{"compound": "beta-mercury(II) sulfide", "space_group": "#216", "system": "(001)-plane biaxial strain: +2%", "method": "PET-OMAD-S+D3(BJ) (machine-learned potential)", "lowest optical-branch frequency at the BZ center (negative for an imaginary mode) [cm⁻¹]": 168.0}